Computed values

| Compound | Case | Theory | Remark | XPS chemical shift of Hf 4f7/2 from the substrate component [eV] |
|---|---|---|---|---|
| clean (-111) face of HfO$_{2}$ in the monoclinic phase | surface Hf atom (bonded to 6 O, and to N of the adsorbate; 1.0 Å below the adsorbate-free surface's top heavy atom; one of 2 alike) beside intact adsorbed SiH(NMe2)3, coverage = 0.76/nm2 | HSE06 ΔSCF on r2SCAN+rVV10 geometries | its lab check passed, but had no case like this; less sure for a transition metal in a compound | 0.06 |